Simulation summary

| formula | symmetry | method | result |
|---|---|---|---|
| Pd6SiGe2 | P3 | GGA-PBE | density 9.858 g/cm3; ⟨dNN⟩ 2.503 Å; a-axis lattice constant 6.684 Å; unit cell dimension c 3.535 Å; mean nearest-neighbour (NN) distance of silicon for a coordination number of 9 2.549 Å; mean nearest-neighbour (NN) distance of germanium for a coordination number of 9 2.639 Å |
| Al2As3Ga3PSb | #8 | GGA-PBE | density 4.383 g/cm3; ⟨dNN⟩ 2.467 Å; a-axis lattice constant 21.27 Å; b 4.096 Å; unit cell dimension c 5.787 Å; ∠(a, c) of the conventional cell 105.7 degrees |
| CaMg3F8 | Pm-3m | GGA-PBEsol | density 3.374 g/cm3; ⟨dNN⟩ 2.181 Å; a-axis lattice constant 5.071 Å; mean nearest-neighbour (NN) distance of calcium for a coordination number of 8 2.265 Å; mean nearest-neighbour (NN) distance of magnesium for a coordination number of 8 2.174 Å |
| CIn2N3Zr2 | #123 | GGA-PBEsol | density 7.684 g/cm3; ⟨dNN⟩ 2.294 Å; mean nearest-neighbour (NN) distance of indium for a coordination number of 6 2.327 Å; mean nearest-neighbour (NN) distance of zirconium for a coordination number of 6 2.327 Å |